Simulation summary

Cd3Mg3S5Te [P3m1] by r2SCAN (remark: without LO-TO splitting) -> ω_max(Γ) 384 cm^-1
BaRaCaSeO6 [#216], in the BaRaCaTeO6 lattice by PBEsol (remark: without LO-TO splitting) -> ω_max(Γ) 632 cm^-1
NaAlSbH [P63mc], on the lattice of NaAlAsH by PET-OMat-S (machine-learned potential) (remark: without LO-TO splitting) -> ω_max(Γ) 1691 cm^-1
Ca4ZnO5 [#79] by r2SCAN (remark: without LO-TO splitting) -> ω_max(Γ) 453 cm^-1
BaMgSiSn2 [#119], in the BaMgGaSn2 lattice by PBEsol (remark: without LO-TO splitting) -> ω_max(Γ) 230 cm^-1
ZrHfNiSi3 [#38] by r2SCAN (remark: without LO-TO splitting) -> ω_max(Γ) 378 cm^-1
Cu3Au-type MnNi3, +2% strain along the [001] axis, no transverse cell relaxation by PET-OMat-S (machine-learned potential) (remark: without LO-TO splitting) -> ω_max(Γ) 277 cm^-1
Pd3Cu5 [#65], uniaxially strained by +1.6% along [001] by SevenNet-0 (machine-learned potential) (remark: without LO-TO splitting) -> ω_max(Γ) 218 cm^-1